DFT results

With GGA-PBEsol, we obtain for the band of the Mo-N stretch of NH2 bonded to Mo (mixed with the motion of the slab's own bonds; one mode per cell) at the reacting site after the step O-MoOCl3* + NH3 → O-MoOCl2(NH2)* + HCl (earlier: MoOCl4 binds at O-H and loses Cl as HCl) on α-cristobalite SiO2(101) with 4.9 single silanols per nm² (1.6 nm² cell) (remark: not checked against measurements; the product may have lower forms; less sure, as it couples to atoms that were held; rough, from few k-points) an absolute IR intensity A per cell (E ∥ surface, both directions summed) of 56 km/mol. Calculations on the band of the skeletal bend at W bonded to five F and three Ru (mixed with the Ru-F stretch of F bonded to Ru and W; the lower in wavenumber of 2 such; one mode per cell) at the reacting site before the step WF5* → WF4* + F* (earlier: WF6 dissociates at its bond to F) on clean (0001) surface of ruthenium (lateral cell size 1.0 nm²) with rev-vdW-DF2 (remark: not checked against measurements) yield an IR intensity per cell with the field normal to the surface of 1.5 km/mol. With GGA-PBEsol, we obtain for the band of the antisymmetric C-H stretch of CH3 bonded to N (the lower in wavenumber of 2 such; 2 modes per cell) at the reacting site after the step Si-H* + Mo(NtBu)2(NMe2)2 → Si-Mo(NtBu)2(NMe2)* + HNMe2 on H/Si(100)-(2×1) at 1 ML coverage (one H on each dimerized Si) (lateral cell size 1.2 nm²) (remark: not checked against measurements; the product may have lower forms; rough, from few k-points) an absolute IR intensity A per cell (E ∥ surface, both directions summed) of 28 km/mol. Calculations on the band of the rock of CH3 bonded to N (the highest in wavenumber of 3 such; 3 modes per cell) at the reacting site after the step N-H* + Hf(NMe2)4 → N-Hf(NMe2)3* + HNMe2 on β-Si3N4(10-10) with 4.5 NH2 and 4.5 NH per nm² (1.3 nm² cell) with r2SCAN+rVV10 (remark: not checked against measurements; the product may have lower forms) yield an IR intensity per cell with the field normal to the surface of 22 km/mol.